{"compound": "F-43m GaAs(110)/Pnma SrGd2O4(001) interface", "method": "r2SCAN+rVV10", "work of separation [J m-2]": 0.832, "shortest distance across the interface [angstrom]": 1.89, "interfacial dipole [eV]": 1.86}
{"compound": "Cmcm CaAg(010)/P6_3mc AlN(10-10) interface", "method": "r2SCAN+rVV10", "remark": "this method failed a lab check: work of separation", "work of separation [J m-2]": 1.66}
{"compound": "Fm-3m Au(100)/P2_1/c Ag2SiS3(001) interface", "method": "r2SCAN+rVV10", "remark": "this method failed a lab check: work of separation", "work of separation [J m-2]": 1.03}
{"compound": "R-3c AlF3(01-12)/P6_3mc GaN(10-10) interface", "method": "r2SCAN+rVV10", "work of separation [J m-2]": 0.994, "shortest distance across the interface [angstrom]": 1.91, "interfacial dipole [eV]": 1.70}
{"compound": "Fm-3m LiI(110) on I-42m Cu2HgSiTe4(110), fit 3", "method": "r2SCAN+rVV10", "work of separation [J m-2]": 0.424, "shortest distance across the interface [angstrom]": 2.53, "interfacial dipole [eV]": -0.173}
{"compound": "Pm-3n W(100)/Fm-3m Cu(100) interface", "method": "r2SCAN+rVV10", "work of separation [J m-2]": 4.77, "shortest distance across the interface [angstrom]": 2.48, "contact potential difference Φ(film) − Φ(substrate) [eV]": 0.552}
{"compound": "I4_1/amd TiO2(112)/I4_1/a AgTcO4(001) interface", "method": "r2SCAN+rVV10", "work of separation [J m-2]": 1.22, "shortest distance across the interface [angstrom]": 2.18, "interfacial dipole [eV]": 0.944}
{"compound": "P4_2/nmc HfO2(100)/Pnna GeAsSe(001) interface, fit 2", "method": "r2SCAN+rVV10", "work of separation [J m-2]": 0.433, "shortest distance across the interface [angstrom]": 3.00, "interfacial dipole [eV]": 0.276}